DFT results

Compound & Space group & Case & Theory & Remark & Result \\
\hline
NiCl$_{2}$* + SiCl$_{3}$* → NiCl* + SiCl$_{4}$* on NiSi$_{2}$(111) (Si termination) & - & - & harmonic transition-state theory on rev-vdW-DF2 & this method missed its lab check on barriers; only an estimate, as no saddle converged; further bonds break past the saddle & lg(k$_{rev}$/s⁻¹) at 300 °C, site-normalised, unit coverages 8.2 \\
H-terminated Si(001)-(2×1) under −1.5% biaxial strain & - & neutral Sn atom on Si's site, calculated in a cell of 2.29 square nanometers & HSE06-D3(BJ)//r²SCAN+rVV10 & r2SCAN+rVV10 missed its lab check & segregation energy from the ninth atomic layer to the sixth atomic layer (negative if favourable) 0.00 eV \\
bare Cu(111) versus hydroxylated monoclinic ZrO$_{2}$(-111), with 4.5 bridging OH per nm² & - & initial uptake of HfCl4 after the inhibitor ethanol (100 Pa; a full layer wherever it stays), p$_{precursor}$ = 10 Pa & transition-state theory on optB88-vdW//r²SCAN+rVV10 (no better than guessing on published processes) & r2SCAN+rVV10 missed its lab check on sticking probabilities; first steps on ideal surfaces, not a film's selectivity; the limits are for a further step that takes 1 s or no time; this approach missed its lab check on selectivity; uptake on ZrO2 is rough & lower estimate of log10 of the relative uptake rate, Cu(111) vs. ZrO$_{2}$, at T = 150 °C -7.8; lower estimate of log10 of the relative uptake rate, Cu(111) vs. ZrO$_{2}$, at T = 250 °C -8.7; lower estimate of log10 of the relative uptake rate, Cu(111) vs. ZrO$_{2}$, at T = 350 °C -9.2; upper limit of log10 of the uptake rate on Cu(111) over that on ZrO$_{2}$ at 150 °C 0.3; upper limit of log10 of the uptake rate on Cu(111) over that on ZrO$_{2}$ at 250 °C 0.9; upper limit of log10 of the uptake rate on Cu(111) over that on ZrO$_{2}$ at 350 °C 1.3 \\
gaseous CoMe(CO)4 & - & name: tetracarbonyl(methyl)cobalt & ωB97M-V//ωB97X-D3(BJ) & - & Co 3d character of the vertically ionized orbital 67 %; C 2p character of the vertically ionized orbital 14 %; O 2p character of the vertically ionized orbital 10 %; C 2s character of the vertically ionized orbital 5 %; root-mean-square orbital radius r$_{rms}$ of the electron removed by vertical ionization 1.4 Å \\
the reaction CH3* → CH2* + H* on Mo(110) precovered with 7.1 CH3 per nm² & - & 1.12 nm² cell & harmonic transition-state theory on r²SCAN+rVV10//rev-vdW-DF2 & the same calculation in rev-vdW-DF2 missed its lab check on clean surfaces' barriers & log10(k$_{1}$/s⁻¹), forward step, T = 200 °C 7.8; log10(k$_{1}$/s⁻¹), forward step, T = 300 °C 8.7; log10(k$_{1}$/s⁻¹), forward step, T = 400 °C 9.4 \\
180° domain wall on the (10-10) plane in wurtzite Zn$_{0.750}$Ca$_{0.250}$O & - & inversion domain boundary of zigzag IDB* type, one randomly generated alloy arrangement with 216 sites & PBEsol on r²SCAN+rVV10 geometries & not checked against measurements & E$_{DW}$ 93 mJ/m²; mean barrier for sideways motion of the flat domain wall by one step 158 mJ/m² \\
perovskite compound SrSnO$_{3}$ & - & (001) film coherently strained by -3% in plane, I4/mcm, pseudocubic frame with a ≤ b, monodomain at 0 K and fixed strain & r²SCAN+rVV10 with PBEsol's Born charges and ε∞ & not checked against measurements & mean static relative permittivity 15.4; static k value in the film thickness direction 16.4; zero-frequency relative permittivity along a 14.8; static relative permittivity along the b axis 14.8; ε$_{c}$(0) 16.4 \\
amorphous InGaZnO4 (cooled at 270 K/ps) & - & Zn atom (bonded to 4 O at 1.99 to 2.05 Å), defect-free, quenched sample 4 & r²SCAN with semicore states & such values missed their lab check; a learned potential made the glass & QCC C_Q for Zn-67 24.2 MHz \\
atomic I adsorbed on Si-terminated C54-TiSi2(111) precovered with 8.8 Br per nm² & - & 1.36 nm² of surface per periodic cell & optB88-vdW//rev-vdW-DF2 & the same calculation in rev-vdW-DF2 missed its lab check on clean surfaces; the surface itself rearranges; the layer has a lower arrangement that the search missed; the search may have missed a lower arrangement of the layer; may include a further rebuilding of the surface; the layer is metastable & adsorbate binding energy (negative = attractive) -1.81 eV; ΔΔE_ads vs. clean surface (positive = weaker binding) 0.63 eV \\
methylated amorphous SiO$_{2}$ with 2.8 Si-CH$_{3}$/nm² and 1.4 OH/nm² (model of SiOCH) & - & reaction OH* + tBuCOOH → O2CtBu* + H2O (tBuCOOH = pivalic acid), cell footprint 1.45 nm² & r²SCAN+rVV10 & one patch of a glass that a learned potential made; the slab may have a lower form & Si–O bond length of the newly formed bond in the product 1.64 Å \\
NiTaTe$_{2}$ & Pmna & r2SCAN-relaxed structure, c < b < a & PBEsol + Boltzmann transport with a constant mean free path & the same calculation in r2SCAN missed its lab check; without dispersion, so weakly bound layers or chains may lie too far apart; so anisotropic that a polycrystal's value can lie far from the mean & ordinary low-field Hall coefficient R$_{H}$ for B ∥ a at 295 K (negative for electrons) -7.15 ×10⁻¹⁰ m³/C; ordinary Hall effect (OHE) coefficient in a weak b-axis magnetic field at 295 K (negative for electrons) 8.58 ×10⁻¹⁰ m³/C; low-field ordinary Hall coeff. (295 K, B ∥ c, n-type negative) -8.49 ×10⁻¹⁰ m³/C; direction-averaged ordinary low-field Hall coefficient R$_{H}$ at 295 K (negative for electrons) -2.35 ×10⁻¹⁰ m³/C \\
crystalline germanium (Fd-3m) with 8.1×10²⁰ cm⁻³ of arsenic impurities occupying 1.85% of the lattice sites & - & periodically repeated neutral dopants, lattice constants fixed at the undoped r2SCAN values, no SOC, L-point conduction band edge & TASK on r²SCAN geometries & the same calculation in HSE06 missed its lab check; the sampled k-points may miss some valleys & conduction-electron optical mass m$_{opt}$ 0.174 m_0; Drude plasma frequency 2.53 eV \\
anatase TiO$_{2}$ (001) (bulk I41/amd, free-standing slab, 3 cation layers) & - & bare surfaces & r²SCAN+rVV10 & not checked against measurements & abs. IP polar displacement, cations vs. anions, film center 0.031 Å; abs. OOP polar displacement, cations vs. anions, film center 0.000 Å \\
gas-phase abstraction pathway from TiF$_{4}$ + SiCl$_{3}$ to TiF$_{3}$ + SiCl$_{3}$F & - & - & r²SCAN-D4//ωB97X-D3(BJ) & the same calculation in ωB97M-V missed its lab check on transition metals' reaction enthalpies & Δ$_{r}$H(298 K) -47.8 kJ mol⁻¹ \\
amorphous HfO$_{2}$ surface bearing 6.7 OH groups per nm² & - & pyridine adsorbed, cell footprint 1.19 nm² & r²SCAN+rVV10 & not checked against measurements; one patch of a glass that a learned potential made & adsorption energy for molecular (undissociated) adsorption, negative if favorable -1.37 eV \\
Si$_{0.5}$Ge$_{0.5}$(100)-(2×1), with one H on each dimer atom, after adsorbing 4.9 HF per nm² & - & removal of one surface atom as SiF3(g), simulation cell with a 1.23 nm² cross-section parallel to the surface & r²SCAN+rVV10 & not checked against measurements; a rebuilt layer, which a real surface needn't reach; an upper bound; one random arrangement of the alloy & ΔE$_{rem}$ (minimum over sites found, any ligands supplied by the surface) 3.13 eV \\
an isolated pair of neutral Mg and Cu atoms & - & lowest electronic state found, head-on collision, by centre-of-mass energy & scalar-relativistic ωB97M-V & not checked against measurements & closest-approach distance at 1 eV 1.840 Å; closest-approach distance at 3 eV 1.659 Å; closest-approach distance at 10 eV 1.386 Å; closest-approach distance at 30 eV 1.127 Å; closest-approach distance at 100 eV 0.876 Å; closest-approach distance at 300 eV 0.656 Å \\
gas-phase dissociation AlCl2(SMe) → AlCl2 + SMe & - & - & PBE0-D3(BJ)//ωB97X-D3(BJ) & not checked against measurements & D_0 3.65 eV \\
CoYSi$_{2}$ & Cmcm & structure optimized with r2SCAN, axes chosen so that b > a > c & r²SCAN + spin-orbit coupling & - & specific Sharvin conductance, (111) plane 0.683 ×10¹⁵ S/m² \\
rutile TiO2 with 1 Mg for Ti and 1 O vacancy in 8 formula units & - & lowest arrangement found, (110) film clamped to the lattice of MoO2, space group P1 & HSE06 on r²SCAN+rVV10 geometries & not checked against measurements; for one orientation of the dopants & calculated energy gap 4.0 eV \\
atomic iodine adsorbed as a layer on Hf/N-terminated HfN(100) & - & 1.03 nm² of surface per periodic cell & RPBE//rev-vdW-DF2 & not checked against measurements; lies above a mixture of thinner and denser layers in rev-vdW-DF2; the program warned about an electronic state & mean formation energy per adsorbate at 6.8 per nm², against I2(g) -1.53 eV \\
gaseous cyclo[C(CH(CH3)2)CH2CH2CH(CH3)CH2CH] & - & - & PBE0-D3(BJ) & - & molecular dipole 0.20 D; HOMO energy level -6.56 eV; calculated E$_{LUMO}$ − E$_{HOMO}$ 6.39 eV; zero-point correction 679.7 kJ mol⁻¹; S° at 298 K 424 J/(mol K) \\
the gas-phase dissociation S2Cl2 → SCl + SCl & - & parent molecule: disulfur dichloride & r²SCAN-D4//ωB97X-D3(BJ) & not checked against measurements & D_0 2.72 eV \\
clean MgO(100) surface & - & etch step SF4(g) → F (on 1 Mg) + SF3 (on 2 Mg and 1 O) (SF4 breaking its S-F bond), computational cell spanning 1.41 nm² in the surface plane & rev-vdW-DF2//r²SCAN+rVV10 & not checked against measurements; the path starts from an adduct & reactant adsorption energy (negative if bound) -1.29 eV \\